## CaCdCl4, 2D slab, -1.5% in-plane uniaxial strain perpendicular to the shortest lattice vector
DFT-PBE results
remark: without LO-TO splitting
highest-frequency Γ mode without LO–TO splitting: 269 cm^-1

## trigonal elemental selenium [P3_221], -3.6% isotropic strain within the (0001) plane
optB88-vdW results
remark: without LO-TO splitting
highest-frequency Γ mode without LO–TO splitting: 188 cm^-1
observed: unstrained Se (trigonal, P3121): highest zone-centre phonon = 29.5 meV (A1 mode, Raman)